Simulation summary

## amorphous InGaZnO4 (cooled at 270 K/ps), H atom (neighbours In at 1.92 Å (which has 3 O), In at 1.93 Å (4 O); nearest O at 2.59 and 2.63 Å) at an O vacancy holding one H (charge 0; as H on metal; the missing O was bonded to 2 In and 1 Zn; nearest metals In at 1.8 Å, In at 2.0 Å, In at 2.6 Å, Ga at 3.2 Å and Ga at 3.3 Å)
HSE06 on r2SCAN geometries results
remark: a learned potential made the glass; this form is never the stable one in HSE06
net s spin on the atom (in its PAW sphere): 0.015 electrons